Computed values

| Compound | Symmetry | Case | Method | Remark | Nearest-neighbor distance of Na at the dislocation core, charge state +1 [angstrom] | Loewdin partial charge of the sodium atom at the dislocation core, for overall defect charge +1 [e] | Distance from the dislocation core center to the most stable site, q = +1 [angstrom] | Excess Voronoi volume, in the undecorated dislocation core, of the lowest-energy site for defect charge +1 [%] |
|---|---|---|---|---|---|---|---|---|
| germanium | Fd-3m | Na interstitial at the Lomer dislocation, Burgers vector 1/2⟨110⟩, line along ⟨110⟩, glide plane (001), core structure: 5/7 ring, one defect per 16.1 Å of line | DFT (r2SCAN) | the crystal between the cell's cores is strongly sheared | 2.95 | 0.76 | 0.0 | 9.0 |